Simulation summary

W2C [P-31m, No. 162], Mn-for-W substitution (MnW) by RPBE on r2SCAN geometries (remark: not checked against measurements) → solution energy of Mn relative to bulk Mn and bulk W -0.02 eV
Ru2Al3 [I4/mmm, No. 139], Na-for-Al substitution (NaAl), the lowest of the inequivalent sites, rich limits set by the pure elements or spontaneous vacancies, ignoring other compounds by RPBE on r2SCAN geometries (remark: not checked against measurements) → solution energy of Na under Ru-rich conditions, relative to bulk Na 2.45 eV, solution energy of Na under Al-rich conditions, relative to bulk Na 3.57 eV
TiB2 [P6/mmm, No. 191], interstitial Mn (Mn_i) by r²SCAN (remark: not checked against measurements; may not be converged with the cell's size) → Mn defect formation energy (reference: elemental bulk Mn) 8.74 eV
Mo2C [Pbcn, No. 60], interstitial Be (Be_i) by optB86b-vdW on r2SCAN geometries (remark: not checked against measurements) → Be defect formation energy (reference: elemental bulk Be) 1.65 eV
added Mo atom in a-ZrSiO4, charge +4, Fermi level at mid-gap, mean over cells' lowest sites by r2SCAN+rVV10 on r2SCAN geometries (remark: not checked against measurements; a learned potential made the glass) → formation energy in the Mo-rich limit (bulk Mo reference) 1.35 eV, solution energy relative to an isolated Mo atom -4.64 eV
NiSi2 [Fm-3m, No. 225], interstitial In (In_i) by optB86b-vdW on r2SCAN geometries (remark: not checked against measurements; it pushes an atom of Si off its site) → In defect formation energy (reference: elemental bulk In) 4.63 eV
PtAl2 [Fm-3m, No. 225], interstitial C (C_i), most stable site, C taken from CH4 with release of H2 by r2SCAN+rVV10 on rescaled r2SCAN geometries (remark: not checked against measurements; the lowest interstitial has a host atom off its site, which may take a high barrier to reach; in the undisturbed crystal it would dissolve less, bind to vacancies more strongly and perhaps move faster) → solution energy without ZPE correction 3.39 eV, solution energy including r2SCAN zero-point energy 2.80 eV
added Co atom in a-Y2O3, charge 0, mean over cells' lowest sites by PBEsol on r2SCAN geometries (remark: not checked against measurements; a learned potential made the glass; an electronic state is unsure; the glass settled further in some cells) → formation energy in the Co-rich limit (bulk Co reference) 1.97 eV, solution energy relative to an isolated Co atom -3.85 eV
Al [Fm-3m, No. 225], La substitutional (LaAl) by r²SCAN (remark: not checked against measurements) → La defect formation energy (reference: elemental bulk La) 0.92 eV
added W atom in a-LaAlO3, charge +3, Fermi level at mid-gap, mean over cells' lowest sites by r²SCAN (remark: not checked against measurements; a learned potential made the glass) → formation energy in the W-rich limit (bulk W reference) 1.98 eV, solution energy relative to an isolated W atom -5.95 eV
amorphous MgAl2O4, one He atom, at one cell's lowest site, centred 2.4 Å from the nearest atom of the undisturbed glass, closest contact He to O 2.46 Å by PBE0-D3(BJ) on r2SCAN+rVV10 geometries (remark: not checked against measurements; a learned potential made the glass) → E(host + dissolved gas) − E(host) − E(free gas) 0.27 eV
VSi2 [P6_222, No. 180], oxygen trapped by the silicon vacancy, O next to 1 Si and 2 V, including the vacancy's formation, O taken from O2 gas, removed Si referred to the pure element by r2SCAN+rVV10 on rescaled r2SCAN geometries (remark: not checked against measurements) → solution energy without ZPE correction 0.39 eV, solution energy including r2SCAN zero-point energy 0.43 eV
amorphous Ga2O3, one Kr atom, at one cell's lowest site, centred 2.58 Å from the nearest atom of the undisturbed glass, closest contact Kr to O 2.89 Å by PBE0-D3(BJ) on r2SCAN+rVV10 geometries (remark: not checked against measurements; a learned potential made the glass) → E(host + dissolved gas) − E(host) − E(free gas) 0.52 eV
Zr [P6_3/mmc, No. 194], Os substitutional (OsZr) by optB86b-vdW on r2SCAN geometries (remark: not checked against measurements) → Os defect formation energy (reference: elemental bulk Os) 0.30 eV
amorphous GeO2, one H2O molecule, at one cell's lowest site, centred 2.51 Å from the nearest atom of the undisturbed glass, closest contact H to O 1.62 Å by rev-vdW-DF2 on r2SCAN+rVV10 geometries (remark: not checked against measurements; a learned potential made the glass) → E(host + dissolved gas) − E(host) − E(free gas) -0.89 eV
RuSi [Pm-3m, No. 221], Hf-for-Ru substitution (HfRu), rich limits set by the pure elements or spontaneous vacancies, ignoring other compounds by optB86b-vdW on r2SCAN geometries (remark: not checked against measurements; may not be converged with the cell's size) → solution energy of Hf under Ru-rich conditions, relative to bulk Hf 1.55 eV, solution energy of Hf under Si-rich conditions, relative to bulk Hf 0.95 eV
NiSi [Pnma, No. 62], interstitial Br (Br_i), most stable site, Br takes a site of Si and pushes that atom out, Br next to 6 Ni and 3 Si, one Si atom moved from its own site to a site of Ni, host Ni displaced off the lattice sites, Br taken from Br2 gas by RPBE on rescaled r2SCAN geometries (remark: not checked against measurements; the small cell strains the interstitial, raising its energy) → solution energy without ZPE correction 5.27 eV, solution energy including r2SCAN zero-point energy 5.29 eV
Nb [Im-3m, No. 229], bound vacancy–fluorine pair, F next to 5 Nb, including the vacancy's formation, F taken from HF with release of H2 by RPBE on rescaled r2SCAN geometries (remark: not checked against measurements) → solution energy without ZPE correction 2.23 eV, solution energy including r2SCAN zero-point energy 2.17 eV
AuAl2 [Fm-3m, No. 225], Ru-for-Au substitution (RuAu), rich limits set by the pure elements or spontaneous vacancies, ignoring other compounds by optB86b-vdW on r2SCAN geometries (remark: not checked against measurements) → solution energy of Ru under Au-rich conditions, relative to bulk Ru 0.17 eV, solution energy of Ru under Al-rich conditions, relative to bulk Ru -1.15 eV
extra Co atom in organosilicate glass (SiCOH), CH2 bridge fraction 25%, charge +2, Fermi level at mid-gap, mean over cells' lowest sites by DD-PBE0 on r2SCAN geometries (remark: not checked against measurements; the glass is a bond-switching model) → solution energy relative to an isolated Co atom 0.00 eV
titanium nitride [Fm-3m, #225], potassium replacing titanium, element-rich limits at μ<sub>i</sub> = μ<sub>i</sub>(pure element) or where a vacancy formation energy reaches zero, other compounds neglected by PBEsol on r2SCAN geometries (remark: not checked against measurements) → solution energy of K under Ti-rich conditions, relative to bulk K 6.04 eV, solution energy of K under N-rich conditions, relative to bulk K 3.50 eV
Nb4N3 [I4/mmm, No. 139], Pd-for-Nb substitution (PdNb), the lowest of the inequivalent sites by optB86b-vdW on r2SCAN geometries (remark: not checked against measurements) → solution energy of Pd relative to bulk Pd and bulk Nb 2.66 eV
added Ir atom in a-Si2N2O, charge 0, mean over cells' lowest sites by DD-PBE0 on r2SCAN geometries (remark: not checked against measurements; a learned potential made the glass; the guest binds to a flaw of the glass in some cells) → solution energy relative to an isolated Ir atom -4.11 eV
ZrSi2 [Cmcm, No. 63], interstitial Ar (Ar_i), most stable site, Ar takes a site of Si and pushes that atom out, Ar next to 2 Zr and 7 Si, host Si displaced off the lattice sites, Ar taken from Ar gas by r²SCAN (remark: not checked against measurements) → solution energy without ZPE correction 8.16 eV, zero-point-corrected energy of solution ΔE_sol 8.21 eV
RhSi [Pnma, No. 62], Sc-for-Si substitution (ScSi), rich limits set by the pure elements or spontaneous vacancies, ignoring other compounds by PBEsol on r2SCAN geometries (remark: not checked against measurements) → solution energy of Sc under Rh-rich conditions, relative to bulk Sc -0.67 eV, solution energy of Sc under Si-rich conditions, relative to bulk Sc 1.10 eV
V2AlC [P6_3/mmc, No. 194], Ge-for-C substitution (Ge_C) by r²SCAN (remark: not checked against measurements) → defect formation energy of dissolved Ge, carbon chemical potential from diamond, Ge from its bulk 5.12 eV
single Co impurity atom in glassy SiOₓ with x = 1.75, charge +2, Fermi level at mid-gap, mean over cells' lowest sites by HSE06 on r2SCAN geometries (remark: not checked against measurements; the glass is a bond-switching model) → solution energy relative to an isolated Co atom 0.70 eV
NbSi2 [P6_222, No. 180], interstitial C (C_i), most stable site, C next to 4 Si, C taken from diamond by PBEsol on rescaled r2SCAN geometries (remark: not checked against measurements) → solution energy without ZPE correction 2.78 eV
TaC [Fm-3m], Ir on C's site, rich limits set by the pure elements or spontaneous vacancies, ignoring other compounds by optB86b-vdW on r2SCAN geometries (remark: not checked against measurements) → solution energy of Ir under Ta-rich conditions, relative to bulk Ir 4.30 eV, solution energy of Ir under C-rich conditions, relative to bulk Ir 4.90 eV
MoP [P-6m2], Rh on P's site, rich limits set by the pure elements or spontaneous vacancies, ignoring other compounds by RPBE on r2SCAN geometries (remark: not checked against measurements) → solution energy of Rh under Mo-rich conditions, relative to bulk Rh 2.04 eV, solution energy of Rh under P-rich conditions, relative to bulk Rh 3.29 eV
an extra Ir atom in amorphous ZrSiO4, charge 0, mean over cells' lowest sites by HSE06 on r2SCAN geometries (remark: not checked against measurements; a learned potential made the glass) → solution energy relative to an isolated Ir atom -2.91 eV
interstitial Hf in a-SiN:H with 20 at.% H, charge +4, Fermi level at mid-gap, mean over cells' lowest sites by PBEsol on r2SCAN geometries (remark: not checked against measurements; the glass is a bond-switching model) → formation energy in the Hf-rich limit (bulk Hf reference) 3.85 eV, solution energy relative to an isolated Hf atom -3.21 eV